formula, case, theory, remark, "Ti 2p3/2 core-level binding energy (CLBE, Fermi-level reference, aligned to one measured peak) [eV]"
bare TiN (100) substrate, "surface Ti atom (bonded to 5 N, and to S of the adsorbate; 0.1 Å below the adsorbate-free surface's top heavy atom) beside intact adsorbed H2S, 0.86 nm⁻² coverage", PBEsol ΔSCF on r²SCAN+rVV10 geometries, "its lab check passed, but had no case like this; its calibration, in a metal, may not carry over", 454.80
bare (001) surface of C54-TiSi₂, "surface Ti atom (bonded to 8 Si, and to F of the adsorbate; 0.1 Å above the adsorbate-free surface's top heavy atom; one of 2 alike) beside reacted F2 (split into 2 × F (on Ti)), 0.64 nm⁻² coverage", r²SCAN ΔSCF on r²SCAN+rVV10 geometries, "its lab check passed, but had no case like this; the thin slab distorts; the surface is metastable, as it has a lower form; its calibration, in a metal, may not carry over; other products may be lower", 454.52